{"compound": "bilayer with HfNBr on top of ZrNCl", "method": "HSE06 with r2SCAN's spin-orbit shift", "calculated energy gap of ZrNCl [eV]": 2.88, "calculated energy gap of HfNBr [eV]": 2.97}
{"compound": "bilayer with SrFI on top of MoSe2", "method": "HSE06 with r2SCAN's spin-orbit shift", "calculated energy gap of MoSe2 [eV]": 1.79, "calculated energy gap of SrFI [eV]": 5.42}
{"compound": "bilayer with PtSe2 on top of GeSe", "method": "HSE06 with r2SCAN's spin-orbit shift", "calculated energy gap of GeSe [eV]": 1.82, "calculated energy gap of PtSe2 [eV]": 1.74}
{"compound": "antimonene on In2Se3-oct", "method": "HSE06 with r2SCAN's spin-orbit shift", "remark": "unreliable, as it has next to no gap", "calculated energy gap of In2Se3-oct [eV]": 1.50, "calculated energy gap of antimonene [eV]": 1.47}
{"compound": "bilayer with HfSeS on top of MoxW1−xSe2 (x = 0.25)", "method": "HSE06 with r2SCAN's spin-orbit shift", "calculated energy gap of Mo0.25W0.75Se2 [eV]": 1.74, "calculated energy gap of HfSeS [eV]": 1.41}
{"compound": "bilayer with MoxW1−xS2 (x = 0.5) on top of WSeTe", "method": "HSE06 with r2SCAN's spin-orbit shift", "calculated energy gap of WSeTe [eV]": 1.49, "calculated energy gap of Mo0.5W0.5S2 [eV]": 2.05}
{"compound": "YOBr on In2Se3-oct", "method": "HSE06 with r2SCAN's spin-orbit shift", "calculated energy gap of In2Se3-oct [eV]": 1.50, "calculated energy gap of YOBr [eV]": 5.89}
{"compound": "bilayer with WSeTe on top of PtO2", "method": "HSE06 with r2SCAN's spin-orbit shift", "remark": "unreliable, as it has next to no gap", "calculated energy gap of PtO2 [eV]": 3.43, "calculated energy gap of WSeTe [eV]": 1.49}